r2SCAN gives W at the Σ11 STGB (boundary plane (113), tilt axis [1-10]) in fcc Ir (replacing Ir, 2.72 solute atoms per nm²) a shortest W-Ir distance of 2.64 Å, a Bader charge of the W solute of 1.37 e and an expansion normal to the boundary, relative to the clean one of 0.01 Å.